Simulation summary

Al$_{2}$PSb (#160), +1% isotropic strain within the (0001) plane; AM05; mean atomic volume 25.1 Å3/atom
MgCu2 (I4/mmm), +1.5% uniaxial strain along [100]; DFT (PBE); density ρ 5.820 g/cm^3; average distance from each atom to its closest neighbor 2.593 Å; shortest center-to-vertex distance in the Cu coordination polyhedron 2.526 Å; average transverse strain -0.792 %; vs experiment: unstrained MgCu2 (Fd-3m): density = 5.76 g/cm³ (single crystal, 298 K)